Calculated properties

* hydrogenated amorphous silicon carbonitride (SiCN:H) with 39% H (modelled as Si36N22C28H54), reaction Si-CH3 + H2O → Si-OH + CH4 of one molecule with one Si-CH3 bond, at one 1.86 Å bond picked as typical, with the attacked Si bonded to 2 N and 2 C, and the leaving C to 3 H and 1 Si at angles of 110°, 110° and 113° to the bond, with the molecule beside it, before it reacts: r2SCAN+rVV10 (remark: the glass is a bond-switching model) net Bader charge of the silicon atom under attack 2.97 e, q$_{Bader}$(leaving C) -0.76 e, Bader charge of the oxygen from the molecule -1.26 e, net atomic charge of the transferred H from Bader analysis 0.63 e
* GaCl3 adsorbed on bare β-Ga2O3(010), coverage 0.73 per nm², reacted: split into GaCl2 (on Ga and O) and Cl (on Ga), 1 Ga-Cl bond opened: ωB97M-V//r2SCAN+rVV10 (remark: not checked against measurements; counts from the monomer, though the vapour can be largely dimers; the surface is metastable, as it has a lower form; other products may be lower) energy of reactive adsorption from the gas phase, negative for exothermic adsorption -3.94 eV
* zinc blende InP (F$\bar{4}$3m, cubic), $\mathrm{O_{i}}$ diffusion, path: the lowest for long-range travel, charge 0: HSE06 hybrid DFT (remark: the same calculation in r2SCAN missed its lab check) lowest eigenvalue of the saddle-point elastic dipole tensor relative to the orientation-averaged ground state (positive for lattice expansion) -3.1 eV, intermediate principal component of the activation elastic dipole, saddle point minus orientation-averaged ground state (positive if it expands the crystal) -2.5 eV, largest eigenvalue of ΔP$_{ij}$ = P$_{ij}$(saddle) − ⟨P$_{ij}$(ground state)⟩ averaged over orientations (positive for lattice expansion) 0.7 eV
* a-HfO$_2$ with a surface OH coverage of 6.7 per nm², reaction [C3H7O]* + HfCp(NMe2)3 → NMe2* + [C3H7O]Hf(C5H5)(NMe2)2 (HfCp(NMe2)3 = (cyclopentadienyl)tris(dimethylamido)hafnium) at a full inhibitor layer of isopropanol (bound by iPrOH + OH* → C3H7O* + H2O; 5.0 per nm²), less one molecule per cell,, 1.19 nm² cell, gas at 10 Pa: transition-state theory on HSE06-D3(BJ)//r2SCAN+rVV10 (remark: not checked against measurements; from a constrained structure, not a true saddle; one patch of a glass that a learned potential made; with estimated vibrations) Arrhenius activation energy referenced to the adsorbed state at 250 °C 4.35 eV, log10 of the rate constant from the adsorbed state in s⁻¹ at 250 °C -33.8, base-10 logarithm of the reactive sticking coefficient, 250 °C -46.8
* gaseous MgEt(OH), name: ethyl(hydroxo)magnesium: CCSD(T)//ωB97X-D3(BJ) (remark: not checked against measurements) vertical IP 9.03 eV, AIE 8.29 eV, adiabatic electron affinity EA_ad 0.18 eV, VDE (anion) 0.66 eV
* amorphous Si$_3$N$_4$ with 4.3 NH$_2$ and 4.3 NH per 100 Å² of surface, reaction N-H* + SiCl4 → N-SiCl3* + HCl, 1.16 nm² cell, gas at 10 Pa: transition-state theory on ωB97M-V//r2SCAN+rVV10 (remark: r2SCAN+rVV10 missed its lab check on sticking probabilities; includes a surface proton's move; its edge-sharing tetrahedra may be unusually reactive; one patch of a glass that a learned potential made; the slab has a lower form) Arrhenius activation energy referenced to the adsorbed state at 250 °C 0.75 eV, log10 of the rate constant from the adsorbed state in s⁻¹ at 250 °C 5.8
* graphite(0001), one impact of a neutral 56 eV Ar atom, incident along the normal, aimed at a point 0.1 Å from the middle of the widest gap between the top atoms, on a line that passes 1.32 Å from C at the top and 1.36 Å from C at the top, slab at 0 K, depths below the host's highest atom, negative above it: r2SCAN molecular dynamics (remark: one trajectory, not a mean) projectile–nearest-atom separation at 0.8 fs 3.43 Å, projectile–nearest-atom separation at 4.7 fs 2.85 Å, projectile–nearest-atom separation at 8.7 fs 2.30 Å, projectile–nearest-atom separation at 13 fs 1.86 Å, projectile–nearest-atom separation at 15 fs 1.75 Å, projectile–nearest-atom separation at 20 fs 1.71 Å
* bare (110) face of molybdenum, reaction C5H13O2Si* → C3H7* + C2H6O2Si* at a full inhibitor layer of trimethoxy(propyl)silane (bound by Si(nPr)(OMe)3 → SiC5H13O2* + CH2O* + ½ H2; 2.0 per nm²), 1.54 nm² cell: RPBE//r2SCAN+rVV10 (remark: r2SCAN+rVV10 missed its lab check on layers' densities and losses; other bonds change too; the products may lie far above their lowest places) reaction energy excluding product desorption 0.67 eV
* amorphous In-Ga-Zn oxide (In:Ga:Zn = 2:2:1), O atom (bonded to 2 Ga and 1 Zn; 3.62 Å from the defect) at interstitial H (charge +1; as a hydroxyl; nearest metals Ga at 2.3 Å, Zn at 2.5 Å, Zn at 2.9 Å, In at 3.0 Å and In at 3.1 Å): r2SCAN meta-GGA (remark: such values missed their lab check; a learned potential made the glass) C_Q (e²qQ/h) of ¹⁷O 5.50 MHz, asymmetry parameter η of the electric field gradient tensor 0.45
* TaN (P$\bar{6}$m2, hexagonal), $\mathrm{Ni_{i}}$ diffusion: HSE06 on r2SCAN geometries (remark: not checked against measurements; a hybrid on so coarse a k-mesh is unreliable in a metal) migration energy in the (001) plane 4.43 eV
* interstitial H in amorphous InGaZnO4 (cooled at 3 K/ps), charge +1, as a hydroxyl whose O is bonded to In at 2.11 Å, In at 2.27 Å, In at 2.35 Å, with the next O 1.44 Å from H: r2SCAN meta-GGA (remark: a learned potential made the glass; this method's wavenumbers just missed their lab check) harmonic O–H stretch wavenumber 2304 1/cm, d(O–H) 1.040 Å, net Bader charge of H 0.63 e
* alpha-BeO, interstitial Ru atom: r2SCAN meta-GGA nearest-neighbour distance d$_{NN}$ of Ru (neighbour: O), charge +5 1.88 Å, nearest-neighbour distance d$_{NN}$ of Ru (neighbour: O), charge +4 1.88 Å, nearest-neighbour distance d$_{NN}$ of Ru (neighbour: O), charge +3 1.97 Å, nearest-neighbour distance d$_{NN}$ of Ru (neighbour: O), charge +2 2.01 Å, nearest-neighbour distance d$_{NN}$ of Ru (neighbour: O), charge +1 2.05 Å, nearest-neighbour distance d$_{NN}$ of Ru (neighbour: Be), charge 0 1.91 Å
* Rh interstitial in hydrogenated amorphous silicon nitride (a-SiN:H, 20 at.% H), charge 0, mean over cells: DD-PBE0 on r2SCAN geometries (remark: not checked against measurements; the glass is a bond-switching model; the guest binds to a flaw of the glass in some cells) activation barrier for moving 10 Å from the ground-state site 2.28 eV
* Ga vacancy near the interface of Al2O3 on GaN(0001), 0.8 Å into the GaN from interface 1, the Ga face, (0001), of GaN against Al2O3, at a site bonded to 3 N + 1 O, Fermi level at the VBM of GaN, against α-Ga: HSE06 hybrid DFT (remark: one site in one model; a hybrid's energy for a metal is a doubtful reference; not checked against measurements) formation energy for a defect charge of -1 8.52 eV
* the Ti-terminated C49 TiSi2(010) / 8 O atoms per nm² / Si2-terminated C49 TiSi2(010) junction, listed from the bottom up, close-packed rows parallel: r2SCAN meta-GGA (remark: this method missed its lab check; an idealized interface; the parted faces rebuild; a lower structure may exist) smallest work of separation among the possible fracture planes 1.38 J m⁻²
* Cu (Fm$\bar{3}$m, cubic), Ag_Cu-O_i pair, 108-site supercell: r2SCAN meta-GGA (remark: not checked against measurements; only an order of magnitude, with no vibrational entropy) equilibrium log₁₀[c$_{pair}$/(c$_1$ c$_2$)] in dilute solution at 100 °C (c$_1$ and c$_2$ for unpaired atoms, all concentrations per host atom) 2.7, equilibrium log₁₀[c$_{pair}$/(c$_1$ c$_2$)] in dilute solution at 400 °C (c$_1$ and c$_2$ for unpaired atoms, all concentrations per host atom) 2.0
* hydrogenated amorphous silicon carbonitride (SiCN:H) with 21% H (modelled as Si46N32C26H28), reaction Si-N + H2O → Si-OH + H-N of one molecule with one Si-N bond, at one 1.79 Å bond picked as typical, with the attacked Si bonded to 3 N and 1 C, and the leaving N to 3 Si at angles of 116° and 120° to the bond: PBE0-D3(BJ) on r2SCAN+rVV10 geometries (remark: the glass is a bond-switching model; this glass's gap and easiest reactions may be those of defects; the attacked bond doesn't fully break; a higher saddle may lie on the way) computed Γ-point band gap of the cell at the transition state 4.69 eV
* gaseous WFCl4, name: tetrachlorofluorotungsten: binary-encounter-Bethe (BEB) theory on Hartree-Fock orbitals with an ωB97M-V threshold (remark: not checked against measurements; Hartree-Fock's electronic state may differ from DFT's) σ$_{max}$ (total electron-impact ionization) 16.1 Å², energy of the electron-impact ionisation cross-section maximum 78 eV
* gas-phase reaction TiF3Cl → TiF2Cl + F: ωB97M-V//PBE0-D3(BJ) bond dissociation enthalpy, ΔH_298 528.0 kJ mol⁻¹, Δ$_r$G (298 K, 1 bar) 483 kJ mol⁻¹, Δ$_r$G (500 K, 1 bar) 453 kJ mol⁻¹, Δ$_r$G (700 K, 1 bar) 423 kJ mol⁻¹
* initially bare TiN(100), after adsorbing 5.6 O per nm², 0.71 nm² cell: r2SCAN+rVV10 (remark: a rebuilt layer, which a real surface needn't reach; from a provisional projection) baseline mean ICOHP per surviving Ti–N back bond, prior to modification, surface Ti that goes on to bond 2 added O -3.39 eV, ICOHP_avg,after of retained Ti–N back bonds for surface Ti coordinated by 2 added O -5.30 eV
* otherwise clean Si(001)-2×1 under −1.5% in-plane strain, reaction H* + H* → H2(g) (recombinative desorption) at neighbouring atoms of two dimers in one row (Si-H and Si-H), 2.29 nm² cell: HSE06-D3(BJ)//r2SCAN+rVV10 (remark: not checked against measurements; a state with two lone dangling bonds may have a lower, spin-polarized form) reaction energy to the separated products 1.79 eV, ΔE(ads. products), pre-desorption reaction energy 1.69 eV, desorption energy E$_{des}$ (gaseous product) 0.11 eV
* single Al adatom on a free-standing pristine 1H-WS$_2$ monolayer, where it lands, in a periodic sheet of 81 atoms: HSE06+rVV10 on r2SCAN+rVV10 geometries (remark: the spin state depends on the k-mesh) HOMO energy referenced to vacuum at the atom-bearing face -3.89 eV, E$_{LUMO}$ − E$_{vac}$ (atom side) -3.63 eV
* dissociative electron ionisation of an isolated ZrI$_3$ molecule giving neutral ZrI$_2$, I⁺ and 2 outgoing electrons: B2GP-PLYP-D3(BJ)//ωB97X-D3(BJ) (remark: not checked against measurements; includes a large, rough spin-orbit shift) thermochemical threshold E$_{th}$(0 K) 14.14 eV
* gaseous BH2(OiPr), name: isopropoxyborane: binary-encounter-Bethe (BEB) theory on Hartree-Fock orbitals with an ωB97M-V threshold (remark: not checked against measurements) σ$_{max}$ (total electron-impact ionization) 11.5 Å², energy of the electron-impact ionisation cross-section maximum 80 eV